Computed values

When a random substitutional alloy of AgxCu1−xGaO2 (x = 0.633) (#166) is calculated with r2SCAN meta-GGA, the average nearest-neighbor distance d(Ag–O) is 2.07 angstrom and the average nearest-neighbor distance d(Cu–O) is 1.90 angstrom. We ran HSE06 hybrid DFT on an Y–Si defect pair (YAl–SiAl) in AlN and found that its total magnetisation (charge state +1) is 0 μ_B, its total magnetisation (charge state 0) is 1 μ_B and its total magnetisation (charge state -1) is 0 μ_B.